DFT results

When orthorhombic intermetallic La3Cu9Zn2 (space group Immm) is calculated with r2SCAN meta-GGA, the 5d orbital population per La atom (occupied states) is 2.7, the band center ε_5d − EF of occupied La states is -2.51 eV, the 4f orbital population per La atom (occupied states) is 0.2, the band center ε_4f − EF of occupied La states is -1.97 eV, the 3d orbital population per Cu atom (occupied states) is 9.7 and the band center ε_3d − EF of occupied Cu states is -3.12 eV. When monoclinic rubidium potassium protactinium sulfide Rb2KPaS4 (space group P2/m) is calculated with r²SCAN+rVV10, the 4p orbital population per Rb atom (occupied states) is 6.0, the centre of gravity of the occupied Rb 4p states with respect to the top of the valence band is -10.44 eV, the 3p orbital population per K atom (occupied states) is 6.0, the centre of gravity of the occupied K 3p states with respect to the top of the valence band is -12.38 eV, the 6d orbital population per Pa atom (occupied states) is 2.7 and the 5f orbital population per Pa atom (occupied states) is 1.7.